Computed values

1. monoclinic AmGeF7 (space group #4): r2SCAN electron density of states mass 13 m_e, effective density of conduction states at 300 K 1.1e+21 per cm³, distance to the next conduction band of its spin 0.00 eV, distance to the conduction bottom of the other spin 2.57 eV, hole density of states mass 20 m_e, effective density of valence states at 300 K 2.3e+21 per cm³
2. Ni12AlSb3 (space group P4/mmm): r2SCAN plasma frequency 2.59 eV, rms Fermi velocity 2.41 ×10⁵ m/s, resistivity times mean free path 18.8 ×10⁻¹⁶ Ω m², lowest plasma frequency 1.78 eV, highest plasma frequency 2.92 eV, resistivity times mean free path along best axis 14.9 ×10⁻¹⁶ Ω m²
3. trigonal Sc3TeCl7 (space group #156): r2SCAN+rVV10 formation energy -2.31 eV/atom
4. Ag4CuF6 (space group P4/mnc): r2SCAN distance to the next valence band of its spin 0.00 eV, distance to the valence top of the other spin 0.34 eV
5. rhombohedral V6C3N (space group #146): r2SCAN plasma frequency 3.20 eV, rms Fermi velocity 2.31 ×10⁵ m/s, resistivity times mean free path 12.0 ×10⁻¹⁶ Ω m², lowest plasma frequency 2.74 eV, highest plasma frequency 3.97 eV, resistivity times mean free path along best axis 8.32 ×10⁻¹⁶ Ω m²
6. Tl3Pu2ZrTe6 (space group C2/m): r2SCAN+rVV10 other spins edge below the valence band top 0.33 eV, other spins edge above the conduction band bottom 0.45 eV
7. tetragonal Pd3CuIn2 (space group #123): r2SCAN volume 16.0 Å³/atom
8. orthorhombic Ti2Co3Ni3 (space group #47): r2SCAN states at the Fermi level 0.32 per eV per atom